Cs2AuAs (cesium gold arsenide) (Cmcm)
functional: PBEsol
mean electron mass: 0.38 electron masses

Mg3BeC8 (magnesium beryllium carbide) (Immm)
functional: r²SCAN+rVV10
mean electron mass: 0.41 electron masses

CdZn2STeSe (C2)
functional: PBEsol
mean electron mass: 0.09 electron masses

Cd4MgS5 (R3m)
functional: TASK
mean electron mass: 0.24 electron masses

ordered Mg0.25Zn0.75Se (Pm)
functional: WC
mean electron mass: 0.11 electron masses

AgTlTe (silver thallium telluride) (Cmcm)
functional: WC
remark: doubtful: the gap is so narrow that the bands may be inverted
mean electron mass: 0.08 electron masses

ordered Rb0.5K1.5Po (P-4m2)
functional: PBEsol+SOC
mean electron mass: 0.22 electron masses

CsRb2As (cesium rubidium arsenide) (Fm-3m)
functional: r2SCAN
mean electron mass: 0.17 electron masses

SnSi2P3 (P1)
functional: r2SCAN
remark: doubtful
mean electron mass: 0.29 electron masses

Sc2Se2Te (Immm)
functional: PBEsol
mean electron mass: 0.41 electron masses

RbVN2 (rubidium vanadium nitride) (Fd-3m)
functional: PBEsol+SOC
mean electron mass: 0.21 electron masses

Cu2In2S3Te (C2)
functional: mBJ
mean electron mass: 0.14 electron masses

Tl3GaO4Cl4 (Fmm2)
functional: SCAN+rVV10
mean electron mass: 0.27 electron masses

KZn2BSe3Cl2 (R32)
functional: LDA
mean electron mass: 1.21 electron masses

BaAg2SiS4 (I222)
functional: PBEsol
mean electron mass: 0.26 electron masses

MgCdGe2P4 (I-4)
functional: LDA
remark: doubtful
mean electron mass: 0.23 electron masses

Al2SSe2 (Imm2)
functional: HSE06
mean electron mass: 0.37 electron masses

Cs2K2BeAs2 (R-3m)
functional: TM
mean electron mass: 0.29 electron masses

Cs2ZnTiTe4 (cesium zinc titanium telluride) (I-42m)
functional: PBEsol
mean electron mass: 1.15 electron masses

K4PtP2S8 (P-1)
functional: PBEsol
mean electron mass: 1.48 electron masses

MgCdHg2Te4 (magnesium cadmium mercury telluride) (Pm)
functional: PBEsol
remark: doubtful: the gap is so narrow that the bands may be inverted
mean electron mass: 0.03 electron masses

Sc3AlGeO8 (Cm)
functional: PBEsol
mean electron mass: 0.71 electron masses

Mg-Zr-Ir-Al compound MgZrIrAl (F-43m)
functional: SG4
mean electron mass: 1.25 electron masses

Mg2Hg2SSe3 (P3m1)
functional: r²SCAN+D3(BJ)
mean electron mass: 0.10 electron masses